| Compound | System | Functional | Remark | Result |
|---|---|---|---|---|
| In/Nb co-doped tetragonal HfO2 (P42/nmc) with 12.5% In and 12.5% Nb on the cation sites | fully relaxed Hf24In4Nb4O64 supercell, one special quasi-random structure | r²SCAN | the same calculation in r2SCAN+rVV10 missed its lab check; the tetragonal cell is distorted, and is tetragonal only on average | average low-frequency dielectric constant at constant strain 44.8; minimum principal value of the static relative permittivity tensor at fixed strain 18.2; intermediate principal static dielectric constant (strain-clamped) 55.1; largest principal static dielectric constant at fixed strain 61.2 |
| tetragonal (P42/nmc) Hf0.5Zr0.5O2 with Zn on 3.12% of the cation sites and compensating vacancies on 1.56% of the O sites | clamped to the polar phase's (001) plane at +2% biaxial strain, in its own lowest orientation, one quasi-random Zr16Hf15ZnO63 cell | r²SCAN | the same calculation in r2SCAN+rVV10 missed its lab check; the tetragonal cell is distorted, and is tetragonal only on average; linear only in small fields; functionals disagree widely | average low-frequency dielectric constant at constant strain 37.2; strain-clamped static relative permittivity normal to the film, fourfold axis perpendicular to the film normal 39.7; minimum principal value of the static relative permittivity tensor at fixed strain 18.3; intermediate principal static dielectric constant (strain-clamped) 39.4; largest principal static dielectric constant at fixed strain 53.8 |
| P21/c ZrO2 with 6.25% of the cations replaced by Y and 6.25% by Ta | in-plane cell vectors of the polar phase's (001) plane scaled by 0% biaxial strain, own orientation of lowest energy, one special quasi-random Zr28Y2Ta2O64 cell | r²SCAN | not checked against measurements | average low-frequency dielectric constant at constant strain 20.6; static ε_zz at fixed strain, z along the film normal, the long axis along z and the twofold axis normal to z 17.0; average ion-clamped dielectric constant ε_∞ 4.87; minimum principal value of the static relative permittivity tensor at fixed strain 16.7; intermediate principal static dielectric constant (strain-clamped) 22.4; largest principal static dielectric constant at fixed strain 22.8 |
| polar orthorhombic (Pca21) HfO2 with Nd on 6.25% of the cation sites and compensating vacancies on 1.56% of the O sites | (111) film at 0% biaxial strain, one quasi-random Hf30Nd2O63 cell | PBEsol | not checked against measurements | average low-frequency dielectric constant at constant strain 23.0; static relative permittivity ε_r along the film normal at constant strain 22.9; average ion-clamped dielectric constant ε_∞ 5.10; ε_a at fixed strain (static, long axis) 20.4; b-axis static k value at fixed strain 24.8; static dielectric tensor component ε_33 at fixed strain, with 3 along the polar axis c 23.8 |
| Ba-substituted perovskite SrTiO3 (6 Ba on Sr sites per 8 formula units) | one quasi-random cell, stress-free, space group Cm, pseudocubic axes a ≤ b ≤ c, single domain at 0 K and fixed strain | LDA | the same calculation in r2SCAN+rVV10 missed its lab check; functionals disagree over twofold along one direction; the cell is polar, so this may be a frozen ferroelectric's response; omits the quantum motion that keeps real SrTiO3 non-polar | mean static relative permittivity 150; static k-value in the a direction 199; static permittivity ε_b 126; static relative permittivity along the c axis 126 |
| Ge-doped monoclinic Hf0.5Zr0.5O2 (P21/c) with 6.25% of cation sites substituted | in-plane cell vectors of the polar phase's (111) plane scaled by -2% biaxial strain, own orientation of lowest energy, one special quasi-random Hf15Zr15Ge2O64 cell | r²SCAN | not checked against measurements; the monoclinic phase is strongly distorted | average low-frequency dielectric constant at constant strain 21.0; static out-of-plane κ at fixed strain, long axis ≈55° and twofold axis ≈55° from the film normal, normal within its acute angle 19.6; average ion-clamped dielectric constant ε_∞ 4.67; minimum principal value of the static relative permittivity tensor at fixed strain 15.6; intermediate principal static dielectric constant (strain-clamped) 21.0; largest principal static dielectric constant at fixed strain 26.4 |
| tetragonal (P42/nmc) Hf0.5Zr0.5O2 with Ce on 6.25% of the cation sites | stress-free, one quasi-random Hf15Zr15Ce2O64 cell | r²SCAN | the same calculation in r2SCAN+rVV10 missed its lab check; functionals disagree widely | average low-frequency dielectric constant at constant strain 77.8; minimum principal value of the static relative permittivity tensor at fixed strain 19.0; intermediate principal static dielectric constant (strain-clamped) 101.2; largest principal static dielectric constant at fixed strain 113.1 |
| Y,Ge-codoped m-ZrO2 (P21/c), 6.25% Y and 3.12% Ge per cation site, compensating V_O on 1.56% of O sites | fully relaxed Zr29Y2GeO63 supercell, one special quasi-random structure | PBEsol | - | average low-frequency dielectric constant at constant strain 20.1; minimum principal value of the static relative permittivity tensor at fixed strain 17.0; intermediate principal static dielectric constant (strain-clamped) 20.9; largest principal static dielectric constant at fixed strain 22.6 |
| Si-doped monoclinic Hf0.5Zr0.5O2 (P21/c) with 6.25% of cation sites substituted | in-plane cell vectors of the polar phase's (001) plane scaled by +2% biaxial strain, own orientation of lowest energy, one special quasi-random Hf15Zr15Si2O64 cell | PBEsol | not checked against measurements | average low-frequency dielectric constant at constant strain 18.9; ε_r,⊥ (static, clamped), long axis and twofold axis in the film's plane 21.0; average ion-clamped dielectric constant ε_∞ 5.01; minimum principal value of the static relative permittivity tensor at fixed strain 16.4; intermediate principal static dielectric constant (strain-clamped) 19.1; largest principal static dielectric constant at fixed strain 21.1 |
| TiO2:Te (rutile, 2 Te_Ti in 8 f.u.) | one quasirandom arrangement, zero-stress geometry, space group Cm (No. 8), ideal rutile axis convention a ≤ b, one domain, strain clamped, 0 K | LDA | the same calculation in r2SCAN+rVV10 missed its lab check; the cell is polar, so this may be a frozen ferroelectric's response; undoped rutile TiO2 comes out much too soft | mean static relative permittivity 162; static k-value in the a direction 153; static permittivity ε_b 153; static relative permittivity along the c axis 180 |
| monoclinic (P21/c) Hf0.5Zr0.5O2 with Al on 12.5% of the cation sites and compensating vacancies on 3.12% of the O sites | clamped to the polar phase's (111) plane at 0% biaxial strain, in its own lowest orientation, one quasi-random Hf14Zr14Al4O62 cell | r2SCAN+rVV10 | not checked against measurements; the monoclinic phase is strongly distorted | average low-frequency dielectric constant at constant strain 22.1; static out-of-plane κ at fixed strain, long axis ≈55° and twofold axis ≈55° from the film normal, normal within its acute angle 20.7; average ion-clamped dielectric constant ε_∞ 4.50; minimum principal value of the static relative permittivity tensor at fixed strain 16.6; intermediate principal static dielectric constant (strain-clamped) 22.1; largest principal static dielectric constant at fixed strain 27.5 |
| Hf0.5Zr0.5O2:Ca (6.25 cat%) in the monoclinic P21/c phase with compensating V_O on 3.12% of sites | in-plane cell vectors of the polar phase's (111) plane scaled by +2% biaxial strain, own orientation of lowest energy, one special quasi-random Hf15Zr15Ca2O62 cell | PBEsol | not checked against measurements | average low-frequency dielectric constant at constant strain 20.0; static ε^S_33 in the film frame, long axis at ~55° and twofold axis at ~55° to the film normal, normal within the obtuse monoclinic angle 20.8; average ion-clamped dielectric constant ε_∞ 5.13; minimum principal value of the static relative permittivity tensor at fixed strain 17.0; intermediate principal static dielectric constant (strain-clamped) 21.2; largest principal static dielectric constant at fixed strain 21.9 |
| polar Pca2₁ phase of HfO2 with 12.5 cat.% Al and compensating vacancies on 3.12% of O sites | fully relaxed Hf28Al4O62 supercell, one special quasi-random structure | LDA | a more distorted form of the stress-free polar phase is lower | average low-frequency dielectric constant at constant strain 22.6; ε_a at fixed strain (static, long axis) 18.6; b-axis static k value at fixed strain 23.6; static dielectric tensor component ε_33 at fixed strain, with 3 along the polar axis c 25.6 |
| tetragonal (P42/nmc) ZrO2 with Ca on 3.12% of the cation sites and compensating vacancies on 1.56% of the O sites | clamped to the polar phase's (111) plane at -2% biaxial strain, in its own lowest orientation, one quasi-random Zr31CaO63 cell | PBEsol | the same calculation in r2SCAN+rVV10 missed its lab check; functionals disagree widely | average low-frequency dielectric constant at constant strain 46.7; clamped static out-of-plane κ for a fourfold axis about 55° to the film normal 62.6; minimum principal value of the static relative permittivity tensor at fixed strain 21.1; intermediate principal static dielectric constant (strain-clamped) 40.9; largest principal static dielectric constant at fixed strain 78.2 |
| monoclinic (P21/c) ZrO2 with Nd on 12.5% of the cation sites and compensating vacancies on 3.12% of the O sites | stress-free, one quasi-random Zr28Nd4O62 cell | HSE06 | - | average low-frequency dielectric constant at constant strain 20.0; minimum principal value of the static relative permittivity tensor at fixed strain 17.3; intermediate principal static dielectric constant (strain-clamped) 20.4; largest principal static dielectric constant at fixed strain 22.1 |
| Sc:ZrO2, monoclinic P21/c, with Sc on 6.25% of cation sites, compensating V_O on 1.56% and uncompensated V_O on 3.12% of O sites | fully relaxed Zr30Sc2O61 supercell, one special quasi-random structure | r²SCAN | not checked against measurements | average low-frequency dielectric constant at constant strain 20.1; average ion-clamped dielectric constant ε_∞ 5.40; minimum principal value of the static relative permittivity tensor at fixed strain 17.1; intermediate principal static dielectric constant (strain-clamped) 20.9; largest principal static dielectric constant at fixed strain 22.3 |
| Y,Sc-codoped m-HfO2 (P21/c), 6.25% Y and 6.25% Sc per cation site, compensating V_O on 3.12% of O sites | fully relaxed Hf28Y2Sc2O62 supercell, one special quasi-random structure | HSE06 | - | average low-frequency dielectric constant at constant strain 16.6; minimum principal value of the static relative permittivity tensor at fixed strain 14.5; intermediate principal static dielectric constant (strain-clamped) 17.0; largest principal static dielectric constant at fixed strain 18.2 |
| Zr-substituted perovskite BaTiO3 (1 Zr on Ti sites per 8 formula units) | SG R3m, relaxed to stress = 0, a_pc ≤ b_pc ≤ c_pc, 1 domain, 0 K, const. strain | PBEsol | the same calculation in r2SCAN+rVV10 missed its lab check; the cell is polar, so this may be a frozen ferroelectric's response | mean static relative permittivity 44.9; static k-value in the a direction 44.9; static permittivity ε_b 44.9; static relative permittivity along the c axis 44.9 |
| P21/c ZrO2 co-doped with 6.25% Y on the cation sublattice and 3.12% F on the anion sublattice | fully relaxed Zr30Y2O62F2 supercell, one special quasi-random structure | r2SCAN+rVV10 | - | average low-frequency dielectric constant at constant strain 19.3; minimum principal value of the static relative permittivity tensor at fixed strain 16.0; intermediate principal static dielectric constant (strain-clamped) 20.4; largest principal static dielectric constant at fixed strain 21.5 |
| t-HfO2:La (P42/nmc) with 6.25% La on the cation sublattice and 1.56% charge-compensating V_O on the O sublattice | in-plane cell vectors of the polar phase's (111) plane scaled by +1% biaxial strain, own orientation of lowest energy, one special quasi-random Hf30La2O63 cell | r2SCAN+rVV10 | this method missed its lab check; the tetragonal cell is distorted, and is tetragonal only on average | average low-frequency dielectric constant at constant strain 31.5; clamped static out-of-plane κ for a fourfold axis about 55° to the film normal 26.5; minimum principal value of the static relative permittivity tensor at fixed strain 23.8; intermediate principal static dielectric constant (strain-clamped) 28.9; largest principal static dielectric constant at fixed strain 41.8 |
| perovskite KTaO3 | (001) film at +2% biaxial strain, space group Amm2, pseudocubic axes a ≤ b, single domain at 0 K and fixed strain | r2SCAN+rVV10 with PBEsol's Born charges and ε∞ | this method missed its lab check; the cell is polar, so this may be a frozen ferroelectric's response; the soft mode is very sensitive to the pseudopotentials | mean static relative permittivity 43.4; static ε_r perpendicular to the film surface 49.9; static k-value in the a direction 40.1; static permittivity ε_b 40.2; static relative permittivity along the c axis 49.9 |
| ZrO2:Lu (18.8 cat%) in the monoclinic P21/c phase with compensating V_O on 4.69% of sites | fully relaxed Zr26Lu6O61 supercell, one special quasi-random structure | PBEsol | the monoclinic phase is strongly distorted | average low-frequency dielectric constant at constant strain 20.2; minimum principal value of the static relative permittivity tensor at fixed strain 18.0; intermediate principal static dielectric constant (strain-clamped) 20.8; largest principal static dielectric constant at fixed strain 21.8 |
| polar Pca2₁ phase of HfO2 with 12.5 cat.% Er and compensating vacancies on 3.12% of O sites | fully relaxed Hf28Er4O62 supercell, one special quasi-random structure | r²SCAN | - | average low-frequency dielectric constant at constant strain 22.1; ε_a at fixed strain (static, long axis) 19.3; b-axis static k value at fixed strain 22.7; static dielectric tensor component ε_33 at fixed strain, with 3 along the polar axis c 24.4 |
| tetragonal (P42/nmc) ZrO2 doped with 6.25 at.% Ge (cation basis) | in-plane cell vectors of the polar phase's (001) plane scaled by 0% biaxial strain, own orientation of lowest energy, one special quasi-random Zr30Ge2O64 cell | r²SCAN | the same calculation in r2SCAN+rVV10 missed its lab check; the tetragonal cell is distorted, and is tetragonal only on average | average low-frequency dielectric constant at constant strain 37.2; strain-clamped static relative permittivity normal to the film, fourfold axis perpendicular to the film normal 44.7; minimum principal value of the static relative permittivity tensor at fixed strain 18.4; intermediate principal static dielectric constant (strain-clamped) 42.9; largest principal static dielectric constant at fixed strain 50.4 |